Calculated properties

crystal  system  theory  remark  in-plane IR intensity per cell (x + y) [km/mol]
bare amorphous InGaZnO4  band of the antisymmetric C-H stretch of CH3 bonded to Ga (2 modes per cell) at the reacting site after the step AlMe2* → AlMe* + Me* (earlier: AlMe3 monomer dissociates at its bond to Me), 1.2 nm² cell  PBEsol  not checked against measurements; one small patch, and a learned potential made the glass; the product may have lower forms; rough, from few k-points  0.7